Computed values

PBEsol on HSE06 geometries run on alpha-quartz silica, N-B pair (N(O)–B(Si)), charge +1, spin 1/2, about C1 symmetry, nucleus: O with 2 Si at 1.59 to 1.62 Å, 3.57 Å from the atom with the most spin finished: ¹⁷O Fermi contact term = -1.67 MHz, ¹⁷O dipolar hyperfine coupling T (A∥ = a_iso + 2T) = -4.53 MHz, ¹⁷O quadrupole coupling constant = -4.97 MHz, ∫(ρ↑ − ρ↓) dV over the atom's Voronoi cell = 0.025 electrons
DFT-HSE06 run on monoclinic HfO2 [P21/c], interstitial Ti, charge +3, spin 1/2, about C1 symmetry, nucleus: O with 1 Ti at 2.15 Å and 4 Hf at 2.20 to 2.44 Å, 2.15 Å from the atom with the most spin finished: ¹⁷O Fermi contact term = -1.30 MHz, ¹⁷O dipolar hyperfine coupling T (A∥ = a_iso + 2T) = -3.98 MHz, ¹⁷O quadrupole coupling constant = -2.48 MHz, quadrupole asymmetry parameter = 0.68, ∫(ρ↑ − ρ↓) dV over the atom's Voronoi cell = 0.028 electrons, atomic p spin population ρp (PAW sphere) = 0.009 electrons
r2SCAN on HSE06 geometries run on HfZrO4 [Pc], Cu on Hf's site, polar orthorhombic phase, Hf and Zr in alternate (001) planes, charge +1, spin 2, about C1 symmetry, nucleus: O with 2 Zr at 2.11 to 2.23 Å, 1 Hf at 2.21 Å and 1 Cu at 2.22 Å, 2.22 Å from the atom with the most spin (remark: this charge is never the stable one; a lower, rearranged state exists; in a test radical the isotropic part was over 25% off the all-electron value) finished: ¹⁷O Fermi contact term = -7.64 MHz, ¹⁷O dipolar hyperfine coupling T (A∥ = a_iso + 2T) = -4.12 MHz
DFT-HSE06 run on bixbyite indium(III) oxide [Ia-3, #206], vacancy-Ti pair (Vac(In)–Ti(In)), charge -1, spin 1/2, on the In site with 6 O at a mean 2.18 Å and the In site with 6 O at a mean 2.19 Å, about C1 symmetry, nucleus: O with 3 In at 2.20 to 2.27 Å, with the most spin (remark: this charge is never the stable one) finished: ¹⁷O Fermi contact term = -49.1 MHz, ¹⁷O dipolar hyperfine coupling T (A∥ = a_iso + 2T) = -126 MHz, ¹⁷O quadrupole coupling constant = -14.1 MHz, quadrupole asymmetry parameter = 0.11, ∫(ρ↑ − ρ↓) dV over the atom's Voronoi cell = 0.864 electrons, s-orbital spin population in the atom's PAW sphere = 0.013 electrons
DD-PBE0 on HSE06 geometries run on alpha-aluminum oxide, Sb on the Al site, charge -3, spin 1/2, about C1 symmetry, nucleus: O with 3 Al at 1.78 to 1.86 Å and 1 Sb at 2.34 Å, 2.34 Å from the atom with the most spin (remark: this charge is never the stable one) finished: ¹⁷O Fermi contact term = -119 MHz, ¹⁷O dipolar hyperfine coupling T (A∥ = a_iso + 2T) = -15.6 MHz, ¹⁷O quadrupole coupling constant = 3.75 MHz, ∫(ρ↑ − ρ↓) dV over the atom's Voronoi cell = 0.107 electrons